When the aqueous cleavage of the Si-O bond of Si(OH)2-O in the ring Si(OH)2O(SiH2O) (a cluster model of strained SiO2) by HF with H3O⁺ (3 further explicit waters, etchant at 1 mol/L, its parts already together, associative path) is calculated with r2SCAN-D4/SMD//B3LYP-D4 (remark: this method missed its lab check), the G(reactant complex) − G(separated reactants) at 25 °C is 26.7 kJ/mol, the Gibbs free energy of the first transition state (Si-F bond formation and 2 H transfers) relative to the separated reactants at 25 °C is 32.4 kJ/mol, the free energy of the adduct intermediate relative to the isolated reactants at 25 °C is -16.4 kJ/mol and the G_rel of the product complex (25 °C, reference: infinitely separated reactants) is -97.8 kJ/mol.

When the dissociation of adsorbed CH3C(N)NC(CH2)CH2O into adsorbed CH3C(N)NC(CH2)CHO and H on Cu(111) is calculated with harmonic transition-state theory on optB88-vdW//rev-vdW-DF2 (remark: the same calculation in rev-vdW-DF2 missed its lab check on barriers), the 200 °C forward rate constant, log10(k/s⁻¹) is 4.9, the 300 °C forward rate constant, log10(k/s⁻¹) is 6.4, the 400 °C forward rate constant, log10(k/s⁻¹) is 7.5 and the log10 of the reverse rate constant in s⁻¹ at 300 °C, per site at unit coverages is 9.4.

We ran CCSD(T)//ωB97X-D3(BJ) on the electron-induced heterolytic cleavage CFCl → CCl⁺ + F⁻ in the gas phase (remark: not checked against measurements) and found that its thermodynamic energy threshold E_thr at 0 K is 10.35 eV.

We ran HSE06-D3(BJ) on r2SCAN+rVV10 geometries on a parallel bilayer of BN in Ab Ab stacking (at +4% biaxial strain, sites lettered from the bottom, anions in capitals) (remark: not checked against measurements; sensitive to the layer spacing, which this method didn't relax) and found that its energy relative to Ab Bc stacking is 24.23 meV per unit cell.

We ran LAK on r2SCAN geometries on a Ga atom (neighbours O at 1.82, 1.84 and 1.86 Å; H at 1.60 Å; nearest metal Ga at 3.09 Å; 1.6 Å from the defect) at an O vacancy holding one H (charge +1; as H on metal; the missing O was bonded to 2 In and 1 Ga; nearest metals Ga at 1.8 Å, In at 2.3 Å, In at 2.4 Å, Ga at 3.3 Å and In at 3.4 Å) in amorphous InGaZnO4 with a low mass density of 5.24 g cm⁻³ (remark: such values missed their lab check; a learned potential made the glass) and found that its C_Q (e²qQ/h) of ⁷¹Ga is 15.1 MHz and its quadrupole asymmetry parameter η is 0.86.

When the conversion of adsorbed TiI4 and adsorbed AlH3 into adsorbed AlH3I and adsorbed TiI3 on Al-terminated Al3Ti(110) is calculated with r2SCAN+rVV10//rev-vdW-DF2 (remark: this method puts whole depositions too far uphill; may include the slab's own magnetism), the surface reaction energy ΔE, each adsorbate in its own cell is -0.10 eV.

We ran DFT-r2SCAN on vacant O site near the boundary between non-crystalline Al2O3 and non-crystalline InGaZnO4 (1.2 angstroms inside the Al2O3 (amorphous) from interface 1) (remark: one site in one model; shallow levels aren't counted; includes a wider rearrangement of the stack; a lower structure may be missing) and found that its Fermi-level-independent charge state in the band gap of amorphous InGaZnO4 is 2 e.

We ran r2SCAN+rVV10 on AlHMe2 adsorbed on Si(100)-(2×1), with one H on each dimer atom (molecularly adsorbed at 0.85 per nm²) (remark: not checked against measurements; counts from the monomer, though the vapour can be largely dimers; at best metastable, as a reacted form is lower in r2SCAN+rVV10) and found that its adsorbate binding energy Eb (more negative = stronger binding) is -0.69 eV.

We ran rev-vdW-DF2 with spin-orbit coupling on a parallel bilayer of MoS2 in AbA BcB stacking (under a vertical pressure of 0.5 GPa, sites lettered from the bottom, anions in capitals) (remark: not checked against measurements) and found that its energy spacing between the highest and second-highest valence bands at K is 77 meV and its ⟨φ⟩_top − ⟨φ⟩_bottom (layer averages of the electrostatic potential at the atoms) is -68.7 mV.

We ran HSE06 (relaxed in HSE06) on oxygen vacancy in amorphous In–Ga–Zn–O (In:Ga:Zn = 10:1:1) (structure 5, 177 atoms per cell, EF = EC, μ = ½E(O2)) (remark: a learned potential made the glass; not checked against measurements) and found that its formation plus migration energy for long-range diffusion, from the lowest-energy site, charge state +2 is 2.42 eV.

When an O atom (bonded to 2 Al at 1.84 to 1.85 Å and 1 W at 2.17 Å; 3.1 Å from the defect's centre; 2.2 Å into the amorphous Al2O3 from the electrode's outer plane) at Al on W's site (in the electrode's outer plane) in a stack of amorphous Al2O3 between W(110) electrodes with 6.2 more O per nm² is calculated with PBEsol ΔSCF on r2SCAN geometries (remark: atoms' shifts narrowly missed their lab check; one small model of the interface; the stack has a lower, rebuilt form; includes a wider rearrangement of the stack), the ΔEB(O 1s) relative to the same atom in the defect-free system is -0.27 eV, the initial-state component of the O 1s CLS vs. the same atom in the defect-free cell is -1.04 eV and the final-state contribution to the O 1s core-level shift relative to the same atom without the defect is 0.77 eV.

When CH4* dissociation to CH3* + H* on the HfN(100) surface exposing both Hf and N is calculated with harmonic transition-state theory on RPBE//rev-vdW-DF2 (remark: the program warned about an electronic state; the reactant is unbound in this method, so this means little), the 200 °C forward rate constant, log10(k/s⁻¹) is -1.9, the 300 °C forward rate constant, log10(k/s⁻¹) is 0.5 and the 400 °C forward rate constant, log10(k/s⁻¹) is 2.1.

When the reaction Si-CH3 + H2 → Si-H + CH4 of one molecule with one Si-CH3 bond in a-SiC:H (42 at.% H, Si40C44H60) (attack at Si in 4-fold C coordination, breaking a typical 1.88 Å bond to C, which has 3 H and 1 Si nearest neighbors and bond angles of 109°, 112° and 113° with that bond) is calculated with r2SCAN on r2SCAN+rVV10 geometries (remark: not checked against measurements; the glass is a bond-switching model), the ΔE(free molecule + empty glass → pre-reaction complex) is 0.27 eV.

We ran rev-vdW-DF2 on an ordered monolayer of the phosphonic acid C12H11O3P (R-PO(OH)2 → RPO3H* + H*, R = biphenyl-4-yl, H* on a surface anion) on clean monoclinic WO3(001) (surface density 3.69 molecules per nm², 2 in each cell) (remark: this kind of calculation missed its lab check; protons moved, so the layer isn't quite the equation's product) and found that its z_max(molecules) − z_max(uncoated surface), excluding H atoms is 8.7 Å.

We ran r2SCAN+rVV10 on the reaction O-H* + O-HfCl3* → (O)2HfCl2* + HCl (later ligand exchange; following O-H* + HfCl4 → O-HfCl3* + HCl; the grafted Hf is bonded to one O and two OH of the surface) on α-Al2O3(0001), hydroxylated, 15.3 bridging OH groups/nm² (in-plane supercell area 1.37 nm²) and found that its zero-point energy difference between transition state and initial state is -0.10 eV and its change in zero-point energy on reaction to the separated products is -0.14 eV.

We ran r2SCAN-D4//ωB97X-D3(BJ) on the reaction BH(OH2)(g) → B(OH2)(g) + H(g) (remark: not checked against measurements; a structure keeps a stray imaginary mode; the neutral has a lower form) and found that its bond dissociation energy (BDE) at 0 K is 3.45 eV.

When the recoil ejection of Cl from the surface of initially bare TiN(100), then modified (added Cl: 11.2 per nm²) (kick along the outward normal to the Cl atom, which has 1 Cl-Ti bond to the surface and is outermost, 0.71 nm² cell at 0 K, one trajectory after a recoil of 3.312 eV) is calculated with r2SCAN molecular dynamics (remark: the fragment may still share charge with the slab where its flight was stopped), the maximum restoring force F_max on Cl is 2.13 eV/Å, the upward shift of the chlorine atom where the force is largest is 0.57 Å, the exit angle relative to the surface normal as the chlorine breaks free is 1 degrees, the in-plane kinetic energy of Cl on leaving the surface is 0.00 eV, the kinetic energy Ek of the slab as the chlorine atom comes free of the surface is 0.34 eV and the largest displacement of any substrate atom when the chlorine atom breaks free of the surface is 0.20 Å.

When a Zn atom (bonded to 4 O; 3.84 Å from the defect) at an O vacancy holding one H (charge -1; as H on metal; the missing O was bonded to 4 Zn; nearest metals Zn at 1.3 Å, Zn at 1.7 Å, Zn at 1.7 Å, Zn at 2.8 Å and In at 3.3 Å) in amorphous In-Zn oxide (In:Zn = 1:3) is calculated with DFT-r2SCAN (remark: such values missed their lab check; a learned potential made the glass; it may ionize in a larger cell; metals trap two of the electrons, and in HSE06 such forms are almost never as stable as charge +1; includes a lasting rearrangement of the glass), the QCC C_Q for Zn-67 is -23.7 MHz and the quadrupole asymmetry parameter η is 0.28.

When perovskite-structured PbTiO3 (sp. gr. P4mm, zero-stress lattice held fixed, one domain at 0 K, pseudocubic a, b, c from shortest to longest) is calculated with r2SCAN+rVV10 with its own Born charges and ε∞ (remark: this method missed its lab check; functionals give different forms of the perovskite cell; the cell is polar, so this may be a frozen ferroelectric's response), the zero-frequency relative permittivity along a is 88.8, the static εr along b is 88.8 and the εc(0) is 23.0.

We ran r2SCAN+rVV10 on calcium-doped HfO2 in the polar Pca2_1 phase, Ca on 3.12% of cation sites with compensating V_O on 1.56% of O sites ((001)-oriented film at -2% biaxial strain, single Hf31CaO63 special quasirandom structure) (remark: not checked against measurements) and found that its a lattice parameter is 5.131 Å, its b-axis lattice parameter is 4.921 Å and its unit-cell dimension along the c axis is 5.132 Å.

When an O atom (bonded to 3 In; 3.75 Å from the defect) at interstitial H (charge -1; as H on metal; nearest metals In at 1.9 Å, In at 2.0 Å, In at 2.8 Å, In at 2.8 Å and In at 3.1 Å) in In2O3 (amorphous) is calculated with LAK on r2SCAN geometries (remark: such values missed their lab check; a learned potential made the glass; usually not the lowest form at this charge; includes a lasting rearrangement of the glass), the ¹⁷O quadrupole coupling constant (C_Q) is 4.80 MHz.

When MoCl5 adsorbed on a full inhibitor layer of ethanol (bound by EtOH + OH* → C2H5O* + H2O; 4.7 per nm²), less one molecule per cell, on a-Ta2O5 with a surface OH coverage of 4.7 per nm² (in-plane cell area 1.27 nm²) is calculated with HSE06-D3(BJ)//r2SCAN+rVV10 (remark: not checked against measurements; it binds more strongly between the inhibitors; one patch of a glass that a learned potential made; the slab has a lower form), the ΔE_ads for the molecularly adsorbed state (negative = stable) is -1.27 eV.

When the reaction Ni(CH3C(O)CHC(CH2)O)* → Ni* + CH3C(O)CHC(CH2)O* on Ni(111) is calculated with rev-vdW-DF2 (remark: this method missed its lab check), the activation energy (Ea) relative to the adsorbed reactant state is 0.85 eV.

When butanethiol adsorbed on Ru(0001) + (2×2)-O_hcp at θ = 1/4 (A = 1.01 nm², P = 10 Pa) is calculated with transition-state theory on r2SCAN+rVV10 (remark: not checked against measurements), the log10 of the equilibrium site occupancy (fraction of sites) by the intact molecule at 250 °C, neglecting reactions is 0.0.

We ran a collision-limit estimate on CCSD(T)//PBE0-D3(BJ) with Lindemann falloff on the gas-phase reaction CH2CHNH2 → CH2CH + NH2 (remark: not checked against measurements) and found that its decadic logarithm of the maximum rate coefficient in s⁻¹ at 300 °C in 100 Pa of N2 is -20.2.

We ran rev-vdW-DF2//r2SCAN+rVV10 on the reaction N(surface) + 3/2 F2(g) → 3 F(surface) + 1/2 N2(g) on AlN(10-10), with one F on each top Al and one H on each top N, after replacing 1.1 N per nm² by 3 F each (0.93 nm² cell) (remark: not checked against measurements; a rebuilt layer, which a real surface needn't reach) and found that its mean reaction energy between zero coverage and this coverage is -9.39 eV.

We ran DFT-r2SCAN on a regular C-C bond with added O near the interface of SiO2 on the polar faces of 4H-SiC (model 4) (d = 1.1 Å into 4H-SiC, interface 1: SiO2/Si-face 4H-SiC(0001)) (remark: one site in one model; shallow levels aren't counted; the passivant doesn't stay bonded at the defect; the defect moves or rebonds away from this site; includes a wider rearrangement of the stack) and found that its equilibrium defect charge at EF − EV = 0, referenced to the 4H-SiC valence band is 2 e and its q(EF = EC), 4H-SiC is 0.00 e.

We ran r2SCAN+rVV10 with HSE06 band edges on Zn-site Sn (Sn_Zn) in ZnTe (space group F-43m) (dopant-favourable growth limit, (Δμ_Sn, Δμ_Zn) = (0, -0.51) eV with respect to the elements) (remark: the defect may not keep this charge in a larger cell; not checked against measurements) and found that its defect formation energy at the valence band maximum (q = -3) is 9.12 eV and its defect formation energy at the valence band maximum (q = -4) is 11.67 eV.

When the gas-phase reaction SiCl3(acac) → SiCl3 + acac (acac: acetylacetonato) is calculated with a collision-limit estimate on ωB97M(2)//PBE0-D3(BJ) (remark: not checked against measurements), the log10 of an upper bound on the high-pressure rate constant in s⁻¹ at 200 °C is -24.4, the log10 of an upper bound on the high-pressure rate constant in s⁻¹ at 300 °C is -16.5 and the log10 of an upper bound on the high-pressure rate constant in s⁻¹ at 400 °C is -11.0.

We ran r2SCAN+rVV10 on SrHfO3 perovskite (2 Y_Hf + 1 O vacancy per 8 f.u.) (unstressed, most stable arrangement identified, Pm space group) (remark: not checked against measurements) and found that its CN_eff(Hf) is 6, its maximum Hf displacement from the ideal position is 0.04 Å, its average distance from Y to its bonded neighbors is 2.161 Å, its shortest nearest-neighbour bond length at Y sites is 2.058 Å, its CN_eff(Y) is 4.9 and its maximum Y displacement from the ideal position is 0.11 Å.

We ran DFT-r2SCAN on interstitial C at the metastable form of the coincidence interface of C54 TiSi2(001) with N-terminated TiN(111) (one solute atom per 1.38 nm², matched at 7:19 surface cells, rotated by 4.2°, TiN strained by -3.1% and -3.6%, with a the shortest axis and c the longest) (remark: this method missed its lab check; an idealized interface, with no sites tried inside the TiN; the clean interface may be only metastable; the fracture surfaces are metastable; the host has moments that may be an artifact; the conductor would break within itself first) and found that its Rice-Wang change in cleavage work per impurity atom (negative when embrittling), impurity left on the TiN side of the cleaved interface is 0.03 eV and its W_sep(segregated) − W_sep(clean) per unit area, solute on the TiN fracture surface is 0.00 J/m2.

When the Σ19 (532)[-111] symmetric tilt grain boundary in CsCl-type RhAl is calculated with RPBE (remark: not checked against measurements), the work of separation (W_sep) is 2.61 J/m2.